Computed values

crystal; system; method; F–Al bond length to the surface before the recoil [Å]; net Bader charge of the kicked fluorine atom prior to recoil [e]; pre-recoil average Bader net charge of the aluminum atoms bonded to it [e]
F/Al(110) at a coverage of 4.4 atoms/nm²; recoil ejection of F from the surface, T = 0 K, cell area A = 0.90 nm², outward recoil ⊥ surface, outermost F bound to 1 surface Al; DFT-r2SCAN; 1.64; -0.84; 2.51